{"formula": "AuPdSn2", "sg": "P3m1, trigonal", "xc": "DFT-PBEsol", "heat of formation [eV atom⁻¹]": -0.4}
{"formula": "SnHfO3", "sg": "R-3, rhombohedral", "case": "-4.5% biaxial strain in the (0001) plane, other dimensions held", "xc": "rev-vdW-DF2", "⟨d_NN⟩ [angstrom]": 2.067, "shortest O–X distance (X in the first shell) [angstrom]": 2.050, "largest O–ligand distance in the first coordination shell [angstrom]": 2.134}